Calculated properties

| Compound | Symmetry | Case | Method | D(E) averaged from about 0.4 eV below to about 0.4 eV above EF [states/eV per atom] |
|---|---|---|---|---|
| Mg2Pd9In | P4/mmm | neutral Mg-on-Pd antisite (site 3 of 4), 24-atom cell | r2SCAN-L | 0.713 |